DFT results

CrNiAs (P-62m) by r2SCAN → D_calc 7.62 g/cm^3, decomposition energy ΔE_d (compound minus competing phases) -68 meV per atom, atomization energy per atom 3.99 eV/atom, D(E_F) 0.26 per eV per atom
Bi3Se4 (R-3m), (0001) surface by r2SCAN+rVV10 → surface energy 0.16 J m-2
intermetallic TiVCu(0 0 1) surface (P4/nmm) by r2SCAN → surface energy 2.06 J m-2
Al5Sb3Te3 (Cm) by r2SCAN (remark: without LO-TO splitting) → highest Γ-point phonon frequency 343 cm-1
sodium scandium hafnium oxide NaScHfO4 (Pmc2_1) by r2SCAN → percentage of the positive CTE contribution offset by negative-Grüneisen modes at 300 K (r2SCAN) 0.00 %, fully quasi-harmonic mean linear thermal expansivity at T = 300 K computed with r2SCAN 10.2 10⁻⁶/K
ZrCu2Se2S (C2/m) by derived from AMSET without the carriers' screening of phonons (r2SCAN's bands fitted to HSE06's, with spin-orbit coupling), and from the phonons' Boltzmann equation (r2SCAN) → maximum n-type thermoelectric figure of merit at 600 K (κ_L scaled from 300 K) 0.519
zinc-blende cobalt monoxide by r2SCAN → maximum magnetic moment on an individual atom 2.28 μ_B, net magnetization 0.00 T, min(E_non-FM) − E_FM -140 meV per magnetic atom; vs measured: CoO (Fm-3m): ordered moment 3.8 μB (for Co, bulk)
gallium titanium tantalum oxide GaTiTaO6 (P4_2nm) by HSE06 → formation energy per atom -2.73 eV/atom
β-LaSc3(BO3)4 (R32) by r2SCAN+U → bulk modulus K 160 GPa
Ho2CCl2 (R-3m) by HSE06 → NMOS DIBL 121 mV/V, electron mobility μ_e in the channel direction 78.0 cm²/(V s), electron–polar-phonon scattering rate in the channel 59.2 per ps, NMOS subthreshold slope 80 mV per decade
cadmium zinc sulfide CdZn3S4 (P-43m) by r2SCAN+rVV10 → max. principal κ_L (300 K, BTE, r2SCAN) 14.66 W/m·K
CuAgZn2 (P4/mmm) by r2SCAN → mean atomic volume 14.0 A^3/atom